DFT results

Calculations on neutral interstitial B in WC-type NbN (supercell size: 36 atoms, chemical potential limit: Nb-rich) with r²SCAN (remark: doubtful: it includes the strain energy of another functional's geometry) yield an E_f of 4.53 eV.
With SCAN, we obtain for a neutral Pt-on-Sc antisite in CaScPt4 (F-43m) (24-atom cell, from the pure elements) (remark: doubtful: it includes the strain energy of another functional's geometry) an E_f of 3.21 eV.